(01-15) BiTeF surface [R-3m, #166]
functional: r2SCAN meta-GGA
surface formation energy: 0.29 J m-2

(001) InBiTe surface [Pnma, #62]
functional: r2SCAN+rVV10
surface formation energy: 0.18 J m-2

(101) yttrium disilicate surface [P4_12_12, #92]
functional: r2SCAN meta-GGA
surface formation energy: 1.31 J m-2

MgGa2SnN4 [I-42m], (111) surface
functional: r2SCAN meta-GGA
remark: may be polar
surface formation energy: 2.25 J m-2

(0001) Bi3Au2 surface [P6_3/mmc, #194]
functional: r2SCAN+rVV10
surface formation energy: 0.66 J m-2

barium hexafluoronickelate(IV) [R-3m, #166], (10-10) surface, spin-paired calculation
functional: r2SCAN meta-GGA
surface formation energy: 0.34 J m-2

(010) HgAg2 surface [Immm, #71]
functional: r2SCAN+rVV10
surface formation energy: 1.12 J m-2

(111) NiFeSi4 surface [I4_1/amd, #141], spin-paired calculation
functional: r2SCAN meta-GGA
surface formation energy: 1.72 J m-2

Co7Pt6 [R-3m], (10-14) surface
functional: r2SCAN meta-GGA
surface formation energy: 2.05 J m-2

(111) Cu4MgLi7Ge3Si surface [P-43m, #215]
functional: r2SCAN+rVV10
surface formation energy: 0.99 J m-2

(301) trifluorosulfonium tetrafluoroborate surface [I-42m, #121]
functional: r2SCAN+rVV10
surface formation energy: 0.07 J m-2

(311) copper(III) oxide surface [Fdd2, #43]
functional: r2SCAN meta-GGA
remark: may be polar
surface formation energy: 0.94 J m-2

(010) Cd2SbAs surface [Pca2_1, #29]
functional: r2SCAN+rVV10
surface formation energy: 0.55 J m-2

(116) Ni2SmP2 surface [I4/mmm, #139], spin-paired calculation
functional: r2SCAN meta-GGA
surface formation energy: 1.23 J m-2

Pt6GaAl [Fm-3m], (110) surface
functional: r2SCAN meta-GGA
surface formation energy: 1.90 J m-2

Zr3N2 [R-3c], (01-12) surface
functional: r2SCAN meta-GGA
surface formation energy: 2.00 J m-2